First-principles data

We ran optB88-vdW//rev-vdW-DF2 on the reaction CCHO* → CCO* + H* on Ru(10-15) (remark: the same calculation in rev-vdW-DF2 missed its lab check) and found that its activation barrier relative to the adsorbed reactant is 0.85 eV.
When *H₂O → *OH + *H on Mo(110) predosed with bromine to 6.2 atoms nm⁻² (1.12 nm² cell) is calculated with RPBE//rev-vdW-DF2, the activation barrier relative to the adsorbed reactant is 0.72 eV, the reverse reaction barrier with respect to separately adsorbed products is 1.65 eV and the ΔE_a,app (covered − clean), with gas-phase reference states is 0.29 eV.